Simulation summary

PBEsol+DMFT run on ZrTiSnSe6 [P3m1] finished: max. long-lived d moment (PM state) = 0.028 Bohr magnetons, maximum instantaneous local moment of a d shell = 1.442 Bohr magnetons
r2SCAN+D3(BJ) run on Y3Pd2In3 [P-62m], (0001) biaxial strain, ε = -0.8% finished: volume = 22.8 Å3/atom